Computed values

Calculations on CoI3 [R-3] with DFT-r2SCAN yield a hole conductivity effective mass (directional harmonic mean) of 0.758 mₑ.
With DFT-r2SCAN, we obtain for BaPbIn4O8 [No. 10] a hole conductivity effective mass (directional harmonic mean) of 1.616 mₑ and a ΔH_mix relative to PbIn2O4 (R-3m) and BaIn2O4 (R-3m) of -7.008 meV atom⁻¹.
With DFT-PBEsol, we obtain for Ga2Al3As4Sb [No. 44] a hole conductivity effective mass (directional harmonic mean) of 0.161 mₑ, a Hill shear modulus of 37.89 GPa, a Hill-averaged Young's modulus of 95.57 GPa, a VRH Poisson's ratio of 0.261 and an estimated Vickers hardness (empirical correlation) of 5.721 GPa.
Calculations on a freestanding sheet of AsSeCl [No. 156] (1-layer-thick film) with DFT (LDA) yield a hole conductivity effective mass (directional harmonic mean) of 0.813 mₑ.
With DFT-r2SCAN, we obtain for GaScAlN2P [No. 8] (remark: doubtful) a hole conductivity effective mass (directional harmonic mean) of 0.505 mₑ.
With DFT-PBEsol, we obtain for Cs2LiFeCl6 [Fm-3m] (remark: not the ground state; doubtful) a hole conductivity effective mass (directional harmonic mean) of 1.069 mₑ.
With DFT-r2SCAN, we obtain for Ca2CdSbBi [No. 36] a hole conductivity effective mass (directional harmonic mean) of 0.138 mₑ, a Hill shear modulus of 23.17 GPa, a Hill-averaged Young's modulus of 57.41 GPa, a VRH Poisson's ratio of 0.239 and a longitudinal wave speed c_L in a polycrystal of 3.445 km s⁻¹.
With rVV10, we obtain for ScSbSe2S [Pm] a hole conductivity effective mass (directional harmonic mean) of 0.567 mₑ, a Hill shear modulus of 16.02 GPa, a Hill-averaged Young's modulus of 41.71 GPa, a maximum phonon frequency at Γ (simulation cell) of 273.0 cm-1, a ΔH_mix relative to ScSbSe3 (P21/m) and ScSbS3 (P21/m) of 5.985 meV atom⁻¹ and a VRH Poisson's ratio of 0.302.